Simulation summary

With DFT (r2SCAN), we obtain for an O atom (bonded to 2 In and 2 Ga; 2.74 Å from the defect) at an O vacancy holding one H (charge -1; as H on metal; the missing O was bonded to 3 In and 1 Ga; nearest metals Zn at 1.4 Å, In at 1.8 Å, In at 2.3 Å, Ga at 3.0 Å and Ga at 3.5 Å) in low-density a-InGaZnO4 model with ρ = 5.53 g·cm⁻³ (remark: not checked against measurements; a learned potential made the glass; metals trap two of the electrons, and in HSE06 such forms are almost never as stable as charge +1; includes a lasting rearrangement of the glass; without the cell's charged background, about 0.2 eV higher per unit of positive charge; with the core hole its sign may differ) an O 1s BE shift (initial state only) vs. mean O BE of the defect-free film of 0.57 eV and an initial-state O 1s core-level binding energy shift relative to the same atom in the defect-free structure of 0.21 eV.